First-principles data

[r²SCAN] O vacancy with extra SH, near the a-SiO2/a-InGaZnO4 interface, at a depth of 1.3 Å in amorphous InGaZnO4 from interface 1 (remark: one site in one model; a metastable level in HSE06; the glass itself may hold the carrier; the passivant doesn't stay bonded at the defect; includes a wider rearrangement of the stack; an unsure charge correction; the same calculation in HSE06 missed its lab check): (+4/+3) charge transition level above the VBM of amorphous InGaZnO4 = 0.00 eV